Simulation summary

Task: estimate the HSE06@PBE result for a two-dimensional (2D) nanosheet of Si2Ge2H.
Answer: IP 4.7 eV

Task: estimate the LDA result for BeZn2S3(11-20) surface (space group P3m1) (7.3 Å film).
Answer: IP 6.4 eV

Task: estimate the PBE result for CdHg2S3(11-20) surface (space group P3m1) (6.3 Å film).
Answer: IP 5.7 eV

Task: estimate the r2SCAN result for AgCuIn2S4(100) surface (space group I-4) (11.2 Å film).
Answer: IP 5.3 eV

Task: estimate the HSE06@PBE result for KO4Br(001) surface (space group I4_1/a) (13.0 Å film).
Answer: IP 9.0 eV

Task: estimate the PBE result for tantalum(V) oxide(010) surface (space group Cmmm) (13.0 Å film).
Answer: IP 5.6 eV

Task: estimate the HSE06@PBE result for In2AlP3(010) surface (space group Imm2) (12.2 Å film).
Answer: IP 5.7 eV

Task: estimate the PBE+D3 result for K6Cl5Br(110) surface (space group P2/m) (3.9 Å film).
Answer: IP 5.4 eV

Q: What does HSE06 give for a two-dimensional (2D) nanosheet of Mg2SiSe6S (space group R3) (2 layers) (remark: doubtful: the step to a band edge, which was taken from another method's bands, may not hold here)?
A: The IP is 5.5 eV.

Q: What does HSE06@PBE give for a two-dimensional (2D) nanosheet of GeSi3H (with Cl for the outermost H)?
A: The IP is 6.0 eV.

Task: estimate the LDA result for HgZnSeTe(11-20) surface (space group R3m) (4.3 Å film).
Answer: IP 5.6 eV

Q: What does HSE06@PBE give for the (110) surface of SiSn (space group F-43m) (6.4 Å film, hydrogen-capped)?
A: The IP is 5.0 eV.

Task: estimate the PBEsol result for KO3Cl phase II(11-20) surface (17.1 Å film).
Answer: IP 6.4 eV

Q: What does PBE give for the (010) surface of Zn3STe2 (space group Cm) (6.3 Å film)?
A: The IP is 5.3 eV.

Task: estimate the PBEsol result for Al2GaP2As(11-20) surface (space group P3m1) (5.9 Å film).
Answer: IP 5.5 eV

Task: estimate the LDA result for NbNO(110) surface (space group I4_1md) (7.0 Å film).
Answer: IP 6.6 eV